amorphous GaZnO_x (Ga/Zn = 2/1), O atom (bonded to 3 Ga and 1 Zn; 3.48 Å from the defect) at interstitial H (charge +1; as a hydroxyl; nearest metals Ga at 2.5 Å, Ga at 2.6 Å, Ga at 2.7 Å, Zn at 2.9 Å and Ga at 2.9 Å) by DFT (r2SCAN) (remark: such values missed their lab check; a learned potential made the glass; includes a lasting rearrangement of the glass) → NQCC C_Q for ¹⁷O -3.47 MHz, asymmetry parameter η of the electric field gradient tensor 0.44
α-AlF3(11-20), reaction Al(PMe3)* + PMe3(g) → Al(PMe3)2* at a top Al atom (originally bonded to 5 F), 1.39 nm² cell by HSE06-D3(BJ)//r²SCAN+rVV10 (remark: not checked against measurements; a state may be metastable) → ΔE$_{uptake}$ of the ligand -0.14 eV
CpZrCl3(ads) + AlI$_{3}$(ads) → CpZrCl2(ads) + AlClI$_{3}$(ads) on Al-terminated D0_23 ZrAl$_{3}$(110) by harmonic transition-state theory on rev-vdW-DF2 (remark: this method missed its lab check on barriers; the saddle has no imaginary mode on a rigid slab; the saddle is mainly another motion than the bond's breaking; further bonds break past the saddle) → log10 of the forward rate coefficient in s⁻¹ per surface site at 200 °C, for unit coverages of the reactants 6.9, log10 of the forward rate coefficient in s⁻¹ per surface site at 300 °C, for unit coverages of the reactants 8.1, log10 of the forward rate coefficient in s⁻¹ per surface site at 400 °C, for unit coverages of the reactants 8.9, common logarithm of the rate constant of the back reaction in s⁻¹ per site, at 300 °C and unit coverages 13.1
gas-phase dissociation SiCl$_{3}$(hfac) → SiCl$_{3}$ + hfac, hfac: hexafluoroacetylacetonato by r²SCAN-D4//ωB97X-D3(BJ) (remark: not checked against measurements) → bond dissociation energy (BDE) at 0 K 3.91 eV
amorphous mixed oxide of indium, gallium and zinc in the atomic proportions 2:1:2, O atom (bonded to 1 Ga and 2 Zn; 3.02 Å from the defect) at an O vacancy (charge +2; the missing O was bonded to 2 In and 1 Ga; nearest metals Ga at 2.0 Å, In at 2.4 Å, In at 2.4 Å, Zn at 3.1 Å and Ga at 3.3 Å) by DFT (r2SCAN) (remark: not checked against measurements; a learned potential made the glass; without the cell's charged background, about 0.2 eV higher per unit of positive charge; with the core hole its sign may differ) → O 1s binding energy shift in the initial-state approximation, relative to the O mean in the pristine film 0.32 eV, change in the atom's initial-state O 1s binding energy on introducing the defect 0.15 eV
clean rutile SnO$_{2}$(110), surface Sn atom (bonded to 5 O, and to Cl of the adsorbate; 1.3 Å below the adsorbate-free surface's top heavy atom) beside reacted SiMe3Cl (split into C3H9Si (on O) and Cl (on Sn)), θ = 0.78 nm⁻² by r²SCAN ΔSCF on r²SCAN+rVV10 geometries (remark: its lab check passed, but had no case like this; other products may be lower) → Sn 3d5/2 BE shift from the substrate line (initial-state part only) 0.14 eV
otherwise Cl-terminated Ge(001)-(2×1), reaction NH3(g) → NH2* + H* (dissociative adsorption) at the two atoms of one dimer (bare Ge and bare Ge), cell cross-section 2.56 nm² parallel to the surface by r²SCAN+rVV10 → bond distance of the new N-Ge bond in the product state 1.83 Å, bond distance of the new H-Ge bond in the product state 1.53 Å
a vacancy of O at the head-to-tail 90° domain wall on (011) in polar orthorhombic (Pca21) HfO2, a twin that exchanges b and c, by the operation (a,c,b), charge 0, defect at (0.25, 0.75, 0.25) of the non-polar parent's cell, O site 3-fold in one domain and 4-fold in the other, one defect per 74 Å² of wall by LDA on r²SCAN+rVV10 geometries (remark: not checked against measurements; the wall slides freely from some places) → defect binding energy at the domain wall, where positive values favor binding 0.231 eV
Hf(NH)Br(ads) → HfBr(ads) + NH(ads) on mixed-terminated (Hf/N) HfN(100) by rev-vdW-DF2 → transition-state Hf–N bond length for the bond being broken 3.72 Å, imaginary frequency of the transition state (magnitude, rigid slab) 419 cm⁻¹, total net Bader charge of the adsorbed species in the TS geometry -1.14 e, zero-point energy correction to the forward activation energy -0.04 eV
bare θ-TaN(0001), ending in Ta, surface Ta atom (bonded to 3 N, and to Mo and Cl of the adsorbate; level with the adsorbate-free surface's top heavy atom) beside reacted MoO2Cl2 (split into ClMo (on Ta), 2 × O (on Ta) and Cl (on Ta)), θ = 1.12 nm⁻² by RPBE ΔSCF on r²SCAN+rVV10 geometries (remark: its lab check passed, but had no case like this; the surface is metastable, as it has a lower form; its calibration, in a metal, may not carry over; other products may be lower) → Ta 4f7/2 core-level binding energy (CLBE, Fermi-level reference, aligned to one measured peak) 22.45 eV
TiN(111) with a complete O monolayer at the would-be N positions and 1/3 ML of H bound to O, C atom (in C12H35HfN4; bonded to 3 H and C; one of 4 alike) of reacted Hf(NEtMe)4 (turned into C12H35HfN4 (with H3 from the slab, on O)), θ = 0.62 nm⁻² by r²SCAN ΔSCF on r²SCAN+rVV10 geometries (remark: its lab check passed, but had no case like this; an idealized termination; other products may be lower; the hole is probably overscreened in this small cell) → C 1s core-level binding energy (CLBE, Fermi-level reference, aligned to one measured peak) 286.46 eV
GaN (gallium nitride) (#186), ordered alloy formed by replacing 1 out of every 8 Ga atoms with Mg, wurtzite, charge-neutral Ga$_{7}$MgN$_{8}$ supercell, space group P3m1, uniaxial tension along [0001], other stress components relaxed by DFT (r2SCAN) (remark: run without spin, though a magnetic state lies lower at the highest stress) → E$_{strain}$ at tensile strain ε = 13.6% 178.8 meV atom⁻¹, E$_{strain}$ at tensile strain ε = 15% 209.1 meV atom⁻¹
TaSi2 (P6222), C40 structure, in tension along [10-10], other stresses relaxed by DFT (r2SCAN) → transverse strain ε_[-12-10] under an applied tensile strain of 15% -2.4 %, transverse strain ε_[-12-10] under an applied tensile strain of 17.5% -2.5 %
gaseous As(NEtMe)2(OH), name: bis(ethylmethylamino)(hydroxy)arsine by ωB97X-D3(BJ) → ZPE 6.460 eV
rearranged form of amorphous Al2O3 with F, recoil ejection of Al from the surface, kick along the outward normal to the Al atom, which has 3 Al-O and 1 Al-F bonds to the surface and lies 2.74 Å below the highest atom, 1.11 nm² cell at 0 K by r²SCAN molecular dynamics (remark: not checked against measurements; a learned potential made the glass) → estimated outward translational energy of the desorbed Al atom after a recoil of 24.29 eV 4.99 eV
amorphous In-Ga-Zn oxide (In:Ga:Zn = 1:3:2), O atom (neighbours Ga at 1.81 Å (which has 5 O), Zn at 1.87 Å (5 O), Zn at 2.01 Å (4 O); 3.03 Å from the defect) at an O vacancy holding one H (charge +1; as H on metal; the missing O was bonded to 3 Ga; nearest metals Ga at 1.8 Å, Ga at 1.8 Å, Ga at 3.3 Å, Ga at 3.4 Å and Ga at 3.4 Å) by LAK on r²SCAN geometries (remark: such values missed their lab check; a learned potential made the glass) → NQCC C_Q for ¹⁷O -2.52 MHz, asymmetry parameter η of the electric field gradient tensor 0.61
oxidation by H$_{2}$O$_{2}$(aq) combined with F⁻ of the silicon-germanium bond in the Si(GeH$_{3}$)$_{2}$(OH)-GeH$_{3}$ cluster used to model SiGe, 3 additional explicit water molecules, 1 M preassociated etchant, stepwise oxidation by ωB97M-V/SMD//B3LYP-D4 (remark: this method missed its lab check) → ΔE$_{elec}$ of the reactant complex vs. separated reactants -50.3 kJ mol⁻¹, TS1 electronic energy relative to infinitely separated reactants (Si-O bond forming, H transferring) 10.2 kJ mol⁻¹, E$_{elec}$ rel. to isolated reactants (INT, adduct) -1.5 kJ mol⁻¹, ΔE$_{TS2}$ vs. isolated reactants, Ge-O formation + Si-Ge scission + O-O scission + H transfer 32.8 kJ mol⁻¹, electronic energy of the post-reactive complex measured from the reactants at infinite separation -491.8 kJ mol⁻¹
adsorbate-free Mo(110), band of the rock of CH2 bonded to C and three Mo (one mode per cell) at the reacting site before the step Et* + H* → C2H6 (earlier: C2H6 dissociates at a bond to H), cell covering 1.1 square nanometres by r²SCAN+rVV10 (remark: such values missed their lab check in r2SCAN+rVV10) → harm. freq. 648 cm⁻¹, vibrational wavenumber in the harmonic approximation with hydrogen exchanged for deuterium 484 cm⁻¹
gaseous PH2(hmds), name: (bis(trimethylsilyl)amino)phosphine by binary-encounter-Bethe (BEB) theory on Hartree-Fock orbitals with an ωB97M-V threshold (remark: not checked against measurements) → Maxwell-averaged electron ionisation rate coefficient ⟨σv⟩ at T$_{e}$ = 2 eV 6.8e-16 m³/s, Maxwell-averaged electron ionisation rate coefficient ⟨σv⟩ at T$_{e}$ = 3 eV 5.5e-15 m³/s, Maxwell-averaged electron ionisation rate coefficient ⟨σv⟩ at T$_{e}$ = 5 eV 3.7e-14 m³/s, Maxwell-averaged electron ionisation rate coefficient ⟨σv⟩ at T$_{e}$ = 10 eV 2e-13 m³/s
Ru_i in amorphous La$_{2}$Hf$_{2}$O$_{7}$, q = +3, average of the lowest-energy sites of the cells by DFT (r2SCAN) (remark: this method missed its lab check; a learned potential made the glass) → shortest Ru–X distance (X = any atom) 1.92 Å
rutile GeO$_{2}$ (P42/mnm) containing 1.5×10²¹ cm⁻³ substitutional Ta on Ge sites (4.17% site fraction), without spin-orbit coupling, periodic arrangement of neutral dopant atoms, undoped bulk r2SCAN cell dimensions by DFT (r2SCAN) (remark: not checked against measurements; dopant states pin the Fermi level, so the carrier count is an estimate) → average energy of the lowest majority-spin Ta d-like level in the conduction band referenced to the VBM 3.00 eV, E$_{min}$(Ta d, majority spin, CB) − E$_{VBM}$ 2.95 eV, E$_{top}$(lowest majority-spin Ta d, CB) − E$_{VBM}$ 3.01 eV, electron filling of the lowest-lying majority-spin tantalum d level within the conduction band 87 %, localization on Ta of the lowest majority-spin Ta d level in the CB 74 %
4H-SiC (0001) bearing a single OH on each uppermost Si atom, ordered monolayer of the silanetriol C12H12O3Si (O-H* + R-Si(OH)3 → O-Si(OH)2R* + H2O, R = biphenyl-4-yl), molecular coverage 3.49 nm⁻², 2 per periodic cell by rev-vdW-DF2 (remark: on the hexagonally stacked one of this polytype's two terraces; the silanes aren't cross-linked) → avg. no. of bonds to substrate 1 per molecule, mean Si_ads–O_surf bond length 1.64 Å
near-interface O vacancy with added NH, for a-HfO$_{2}$ on a-InGaZn$_{4}$O$_{7}$, a-InGaZn$_{4}$O$_{7}$ side of interface 1, d = 0.6 Å by HISS (remark: one site in one model; a metastable level in HSE06; the glass itself may hold the carrier; the passivant doesn't stay bonded at the defect; includes a wider rearrangement of the stack; the same calculation in HSE06 missed its lab check) → defect level (+4/+3) above E$_{V}$ of a-InGaZn$_{4}$O$_{7}$ 3.35 eV
SrTiO$_{3}$ in the amorphous state, reaction Ti-O + HCl → Ti-Cl + H-O of one molecule with one Ti-O bond, for one 1.79 Å Ti–O bond chosen for a low-energy transition state, attacked Ti bonded to 5 O, leaving O bonded to 2 Ti and 1 Sr at 106° and 157° to that bond by PBE0-D3(BJ) on r²SCAN+rVV10 geometries (remark: a learned potential made the glass) → theoretical E$_{g}$ (Γ point, unreacted cell without the molecule) 5.65 eV
amorphous In-Ga-Zn oxide (In:Ga:Zn = 1:1:4), O atom (bonded to 1 In and 4 Zn; to 1 In and 3 Zn without the defect; 3.00 Å from the defect) at interstitial H (charge -1; as H on metal; nearest metals Zn at 1.8 Å, Ga at 1.8 Å, Zn at 2.2 Å, Zn at 2.5 Å and Zn at 2.7 Å) by HSE06 on r²SCAN geometries (remark: such values missed their lab check; a learned potential made the glass; usually not the lowest form at this charge) → NQCC C_Q for ¹⁷O -3.01 MHz
A-type lanthana, chromium-for-lanthanum substitution, charge -1, spin 2, about C1 symmetry, nucleus: La with 7 O at 2.34 to 2.77 Å, 4.03 Å from the atom with the most spin by r²SCAN on HSE06 geometries → spin density integrated over the atom's Voronoi cell 0.006 electrons
adsorbate-free W(110), surface W atom (bonded to 10 W, and to Cl and W of the adsorbate; 0.1 Å above the adsorbate-free surface's top heavy atom; one of 4 alike) beside reacted WCl6 (split into Cl4W (on W) and 2 × Cl (on W)), θ = 0.88 nm⁻² by RPBE ΔSCF on r²SCAN+rVV10 geometries (remark: its lab check passed, but had no case like this; other products may be lower) → W 4f7/2 core-level binding energy (CLBE, Fermi-level reference, aligned to one measured peak) 31.38 eV, W 4f7/2 chemical shift referenced to the substrate's own W 4f7/2 line -0.01 eV
amorphous mixed oxide of indium, gallium and zinc in the atomic proportions 10:1:1, O atom (bonded to 4 In at 2.13 to 2.46 Å), quenched, defect-free, sample ID 7 by LAK on r²SCAN geometries (remark: such values missed their lab check; a learned potential made the glass) → NQCC C_Q for ¹⁷O -3.59 MHz
CH$_{3}$CHCH* → CH$_{2}$CHCH* + H* on Rh(100) by harmonic transition-state theory on rev-vdW-DF2 (remark: this method missed its lab check on barriers) → log10 k$_{fwd}$ (s⁻¹) at 200 °C 10.6, log10 k$_{fwd}$ (s⁻¹) at 300 °C 11.0, log10 k$_{fwd}$ (s⁻¹) at 400 °C 11.2, common logarithm of the rate constant of the back reaction in s⁻¹ per site, at 300 °C and unit coverages 7.2
rutile GeO2 (P42/mnm), Hg on Ge's site, charge -1, spin 1/2, about D2h symmetry, nucleus: Ge with 6 O at 1.86 to 1.91 Å, 5.77 Å from the atom with the most spin, mean of 2 alike by r²SCAN on HSE06 geometries (remark: the sign means little, as η is near 1) → ⁷³Ge NQCC (eQV_zz/h) -18.8 MHz
amorphous InZnO_x (In/Zn = 1/1), O atom (bonded to 2 In and 2 Zn; 3.90 Å from the defect) at interstitial H (charge -1; as a hydroxyl; nearest metals In at 2.6 Å, Zn at 2.6 Å, In at 2.6 Å, In at 2.9 Å and Zn at 2.9 Å) by DFT (r2SCAN) (remark: such values missed their lab check; a learned potential made the glass; metals trap two of the electrons, and in HSE06 such forms are almost never as stable as charge +1; includes a lasting rearrangement of the glass; the sign means little, as η is near 1) → NQCC C_Q for ¹⁷O -3.24 MHz, asymmetry parameter η of the electric field gradient tensor 0.90
fluorinated monoclinic ZrO2(-111), with 18.0 F per nm², etch step *ZrF4 + HCl(g) → *ZrF4-Cl + H (on 1 O), where Cl is shared with Zr (HCl splitting its H-Cl bond), at a site with one Zr that starts bonded to O at 1.97, O at 1.99, O at 2.24, F at 2.02, F at 2.07, F at 2.16 and F at 2.36 Å, 1.33 nm² cell by HSE06-D3(BJ)//r²SCAN+rVV10 (remark: not checked against measurements; the surface is metastable, as it has a lower form) → E$_{ads}$ = E(surface + reactant) − E(surface) − E(reactant) -0.45 eV